amorphous multicomponent oxide with In, Ga and Zn cations in a mole ratio of 5:1:6, In atom (with a share of the trapped electrons; neighbours O at 2.09, 2.25 and 2.32 Å; H at 2.21 Å; nearest metal In at 2.88 Å; 1.92 Å from the defect) at an O vacancy with one H 2.5 Å away (charge -1; as H on metal; the missing O was bonded to 3 In; the metals nearest to the vacant site are In at 1.9 Å, In at 2.2 Å, In at 2.4 Å, In at 2.5 Å and Ga at 3.6 Å) by r2SCAN ΔSCF (remark: not checked against measurements; a learned potential made the glass; it may ionize in a larger cell; metals trap two of the electrons, and in HSE06 such forms are almost never as stable as charge +1; includes a lasting rearrangement of the glass; without the cell's charged background, about 0.2 eV higher per unit of positive charge) => In 3d chemical shift in binding energy, referenced to the average of all In sites in the defect-free film -0.13 eV
amorphous In-Ga-Zn oxide (In:Ga:Zn = 2:1:1), In atom (with a share of the trapped electrons; neighbours O at 2.19, 2.20 and 2.26 Å; nearest metal Zn at 2.61 Å; 2.71 Å from the defect) at interstitial H (charge -1; as a hydroxyl; nearest metals Ga at 2.4 Å, In at 2.5 Å, Ga at 2.7 Å, Zn at 2.7 Å and In at 2.7 Å) by r2SCAN ΔSCF (remark: not checked against measurements; a learned potential made the glass; metals trap two of the electrons, and in HSE06 such forms are almost never as stable as charge +1; includes a lasting rearrangement of the glass; without the cell's charged background, about 0.2 eV higher per unit of positive charge) => In 3d chemical shift in binding energy, referenced to the average of all In sites in the defect-free film -0.21 eV